Computed values

At the PBEsol level, MgPd5Te (P4/mmm) shows a volume of 16.6 Å³ per atom.
According to PBEsol, Sc6Sn2SiTe3 (C2/m) has a volume of 23.8 Å³ per atom.